With r2SCAN on r2SCAN+rVV10 geometries, we obtain for intact adsorbed TiI4 on adsorbate-free Ru(0001) (surface coverage 0.99 nm⁻²) (remark: partly dissociated, with a bond stretched by over 18%; at best metastable, as a reacted form is lower) a work function (WF) of the surface with the adsorbed species of 4.23 eV.